r2SCAN+rVV10 shifted to the HSE06 gap run on C14H12O5 in P-1 finished: long-wavelength refractive index = 1.79, ε∞ = 3.22, refractive index at 589 nm = 1.86, zero-frequency electronic birefringence Δn(0) = 0.423, optical anisotropy Δn (589 nm) = 0.521, Abbe's number = 14
DFT (r2SCAN) run on Li2GaBS4 in I-4 finished: conduction-band effective mass parallel to the ab plane = 0.51 mₑ, me* along c = 0.41 mₑ
r2SCAN+rVV10 run on C4H6N2O4S in P-1 finished: me* (2° from [100]) = 1.2 mₑ, effective electron mass at 4° to the b* axis = 7.8 mₑ
DFT (r2SCAN) run on Pd6Sb2As in P-62m finished: resistivity × MFP, worst axis = 13.8 ×10⁻¹⁶ Ω m²